First-principles data

crystal	system	functional	remark	decadic logarithm of the reaction rate constant in cm³ per molecule per second at 100 °C in the high-pressure limit	decadic logarithm of the reaction rate constant in cm³ per molecule per second at 200 °C in the high-pressure limit	decadic logarithm of the reaction rate constant in cm³ per molecule per second at 300 °C in the high-pressure limit	decadic logarithm of the reaction rate constant in cm³ per molecule per second at 400 °C in the high-pressure limit
gas-phase ligand exchange Ir(acac)(cod) + Al(CH3)2Cl → Ir(cod)Cl + Al(acac)(CH3)2	acac: acetylacetonate, cod: 1,5-cyclooctadiene	transition-state theory with Eckart tunneling on ωB97M-V//ωB97X-D3(BJ)	not checked against measurements; in ωB97M-V at 300 °C it's limited by collisions, so only an upper bound; one step's saddle wasn't found in DFT; overstated, as the saddle lies below the reactants; the pair may be trapped as a complex	-9.6	-9.5	-9.7	-10.3
gas-phase oxidative addition Rh(acac)(cod) + CH4 → RhH(acac)(CH3)(cod)	acac: acetylacetonate, cod: 1,5-cyclooctadiene	transition-state theory with Eckart tunneling on PW6B95-D3(BJ)//ωB97X-D3(BJ)	the same calculation in ωB97M-V missed its lab check on rates; may be far slower at low pressure	-36.7	-31.6	-28.3	-25.9
the gas-phase addition MoOCl3 + N2H4 → Mo(NH2NH)(OH)Cl3	-	transition-state theory with Eckart tunneling on CCSD(T)//ωB97X-D3(BJ)	not checked against measurements; may be far slower at low pressure; the pair may be trapped as a complex; its basis overbinds saddles with such heavy atoms, so the barrier is probably too low	-21.6	-20.5	-19.7	-19.0
the gas-phase abstraction SiHCl3 + O → SiCl3 + OH	-	transition-state theory with Eckart tunneling on CCSD(T)//ωB97X-D3(BJ)	this method's rates of abstraction were about tenfold off measurements	-14.9	-14.3	-13.8	-13.5
gas-phase ligand-exchange reaction GaH2(CH3) + SiH4 → GaH3 + SiH3CH3	-	transition-state theory with Eckart tunneling on r²SCAN-D4//ωB97X-D3(BJ)	not checked against measurements	-27.5	-24.5	-22.5	-21.0
the gas-phase oxidative addition Ru(CH2CHCH2)2 + SiH2Cl2 → Ru(CH2CHCH2)2(SiH2Cl)Cl	-	transition-state theory with Eckart tunneling on r²SCAN-D4//ωB97X-D3(BJ)	the same calculation in ωB97M-V missed its lab check on rates; overstated, as the saddle lies below the reactants; may be far slower at low pressure	-9.7	-10.5	-11.4	-12.1
the gas-phase abstraction Ru(acac)3 + OH → Ru(CH3C(O)CHC(CH2)O)(acac)2 + H2O	acac: acetylacetonate	transition-state theory with Eckart tunneling on PW6B95-D3(BJ)//ωB97X-D3(BJ)	not checked against measurements; overstated, as the saddle lies below the reactants	-11.5	-11.9	-12.1	-12.3
gas-phase addition Mo((CH3)3CN)2Cl2 + SiH4 → MoH(SiH3NC(CH3)3)((CH3)3CN)Cl2	-	transition-state theory with Eckart tunneling on PBE0-D3(BJ)//ωB97X-D3(BJ)	not checked against measurements; may be far slower at low pressure	-24.3	-22.2	-20.8	-19.8
the gas-phase ligand exchange PtCl2(CO)2 + SiF4 → PtClF(CO)2 + SiClF3	-	transition-state theory with Eckart tunneling on r²SCAN-D4//ωB97X-D3(BJ)	not checked against measurements	-32.7	-28.9	-26.4	-24.6
gas-phase abstraction Ir(EtCp)(CO)2 + H → Ir(cyclo[C(CH2CH2)CHCHCHCH])(CO)2 + H2	-	transition-state theory with Eckart tunneling on r²SCAN-D4//ωB97X-D3(BJ)	not checked against measurements	-12.3	-12.0	-11.8	-11.6
gas-phase ligand-exchange reaction TaHI4 + SiH4 → TaH2I3 + SiH3I	-	transition-state theory with Eckart tunneling on PW6B95-D3(BJ)//ωB97X-D3(BJ)	not checked against measurements	-24.1	-21.8	-20.3	-19.3
the gas-phase ligand exchange ScBr3 + SiF4 → ScBr2F + SiBrF3	-	transition-state theory with Eckart tunneling on PW6B95-D3(BJ)//ωB97X-D3(BJ)	not checked against measurements; part of the path wasn't followed, so the barrier may be higher	-15.8	-15.4	-15.2	-15.0